ZrBr4 (P21/c) was studied in r2SCAN, where its optical permittivity ε_opt equals 4.52.

Within r2SCAN, monoclinic HgTe₂O₅ (P2₁/c, #14) is found to have an optical permittivity ε_opt of 4.48.

Within r2SCAN, monoclinic FeP₄ (C2/c, #15) is found to have an optical permittivity ε_opt of 16.07, a wavenumber of the softest optical phonon of 169 cm-1, a maximum zone-center phonon frequency with LO-TO splitting of 573 cm-1, a maximum refractive index n over all polarization directions of 4.23 and a ⟨Z*⟩(Fe) of -4.61 e.

Within r2SCAN, orthorhombic K₂SiO₃ (Cmcm, #63) is found to have an optical permittivity ε_opt of 2.38, a lowest optical phonon frequency at Γ of 65 cm-1, a maximum zone-center phonon frequency with LO-TO splitting of 1091 cm-1 and a mean infrared-active phonon frequency of 193 cm-1.